Computed values

When Al3 P2 Sb1 (I4̄m2) (-1% strain applied along the [001] axis) is calculated with PBEsol, the energy relative to the unstrained cell is 0.492 meV/atom and the uniaxial stress, positive in tension is -0.656 GPa. When half-Heusler TiPtGe (F4̄3m) ((001) in-plane biaxial strain of +1.6%, no out-of-plane cell relaxation) is calculated with r2SCAN, the energy relative to the unstrained cell is 9.409 meV/atom and the mean in-plane stress, positive in tension is 5.409 GPa. When Br6 Cs1 W1 (R3̄m) (+3% biaxial strain parallel to (0001)) is calculated with HSE06, the energy relative to the unstrained cell is 1.684 meV/atom and the mean in-plane stress, positive in tension is 0.181 GPa. We ran PBEsol on As2 K3 Na2 Rb1 (P3m1) (-2% strain applied along the [112̄0] axis) and found that its energy relative to the unstrained cell is 1.205 meV/atom and its uniaxial stress, positive in tension is -0.598 GPa. We ran N12 on In1 S2 Sc1 (P6₃/mmc) ((0001) in-plane biaxial strain of -4.5%, no out-of-plane cell relaxation) and found that its energy relative to the unstrained cell is 37.60 meV/atom and its mean in-plane stress, positive in tension is -6.575 GPa. When gamma′-TiCo₃ (-1.2% biaxial strain parallel to (110)) is calculated with PET-OMat-S (machine-learned potential), the energy relative to the unstrained cell is 3.685 meV/atom and the mean in-plane stress, positive in tension is -4.484 GPa. When Mg1 Ni1 O2 (I4₁/amd) (+1% biaxial strain parallel to (001)) is calculated with rigid-ion Morse (force field) (remark: not the ground state), the energy relative to the unstrained cell is 1.961 meV/atom and the mean in-plane stress, positive in tension is 3.269 GPa. When Ge1 Si1 (R3̄m) (+2% biaxial strain parallel to (112̄0)) is calculated with PET-OMat-S (machine-learned potential), the energy relative to the unstrained cell is 8.826 meV/atom and the mean in-plane stress, positive in tension is 3.130 GPa. When rhombohedral Al₄C₃ (R3̄m) (-1.5% strain applied along the [11̄00] axis) is calculated with r2SCAN, the energy relative to the unstrained cell is 2.490 meV/atom and the uniaxial stress, positive in tension is -4.701 GPa. We ran r2SCAN on Ba2 Mn1 O6 Te1 (Fm3̄m) ((001) in-plane biaxial strain of +1.5%, no out-of-plane cell relaxation) (remark: not the ground state; doubtful: two programs disagree under PBEsol) and found that its energy relative to the unstrained cell is 5.361 meV/atom. We ran r2SCAN+D4 on Cd3 Se7 Zn4 (R3m) (+2% biaxial strain parallel to (0001)) and found that its energy relative to the unstrained cell is 6.318 meV/atom and its mean in-plane stress, positive in tension is 1.981 GPa. When InAlO3 (R3m) (-1.2% biaxial strain in the (11-20) plane) is calculated with PBEsol, the energy relative to the unstrained cell is 3.246 meV/atom and the mean in-plane stress, positive in tension is -3.657 GPa. We ran r2SCAN on Ag2 Ba1 S4 Sn1 (I222) (-1.2% strain applied along the [010] axis) and found that its energy relative to the unstrained cell is 0.332 meV/atom and its uniaxial stress, positive in tension is -0.355 GPa. We ran PBEsol+D3 on gamma-InSe ([11̄00], [0001] shear strain component = +3%) and found that its energy relative to the unstrained cell is 1.173 meV/atom and its shear stress is 0.452 GPa. When TaNbCo6Al4 (I4/mmm) (-2.25% biaxial strain in the (001) plane) is calculated with MACE-MPA-0 (machine-learned potential), the energy relative to the unstrained cell is 11.28 meV/atom and the mean in-plane stress, positive in tension is -6.497 GPa. We ran rev-vdW-DF2 on Bi2 S2 Se1 (R3̄m) (-0.8% strain applied along the [11̄00] axis) and found that its energy relative to the unstrained cell is 0.344 meV/atom and its uniaxial stress, positive in tension is -0.500 GPa. We ran PET-OMat-S (machine-learned potential) on Mg3 O4 V1 (P2/c) (-3.6% biaxial strain parallel to (100)) and found that its energy relative to the unstrained cell is 29.27 meV/atom and its mean in-plane stress, positive in tension is -13.76 GPa. When Sc2 Se3 (Pnma) (+3% biaxial strain parallel to (001)) is calculated with SevenNet-0 (machine-learned potential), the energy relative to the unstrained cell is 9.436 meV/atom and the mean in-plane stress, positive in tension is 2.239 GPa. We ran r2SCAN+D3(BJ) on Tl2O2ClI (Pmm2) (+3.6% biaxial strain in the (001) plane, other dimensions held) and found that its energy relative to the unstrained cell is 22.62 meV/atom and its mean in-plane stress, positive in tension is 3.987 GPa. We ran r2SCAN+D3(BJ) on BSe (R-3m) (+1% biaxial strain in the (0001) plane) and found that its energy relative to the unstrained cell is 2.802 meV/atom and its mean in-plane stress, positive in tension is 2.775 GPa. When Mg1 Se7 Y4 (Cm) (+3% strain applied along the [010] axis) is calculated with r2SCAN (remark: doubtful: the cells may differ in a second way, such as a distortion that only some of them made, so their differences needn't come from the stated change), the energy relative to the unstrained cell is 8.299 meV/atom and the uniaxial stress, positive in tension is 3.261 GPa. We ran PET-OMat-S (machine-learned potential) on BaMgPd2Zn2 (P-3m1) (+1% biaxial strain in the (11-20) plane) and found that its energy relative to the unstrained cell is 1.051 meV/atom and its mean in-plane stress, positive in tension is 0.748 GPa. When Br6 K1 Na1 Pb2 (R3) (+2.4% strain applied along the [11̄00] axis) is calculated with r2SCAN, the energy relative to the unstrained cell is 0.791 meV/atom and the uniaxial stress, positive in tension is 0.298 GPa. When TiO₂(B) (+0.5% strain applied along the [001] axis) is calculated with GFN1-xTB (tight binding), the energy relative to the unstrained cell is 0.170 meV/atom and the uniaxial stress, positive in tension is 0.972 GPa.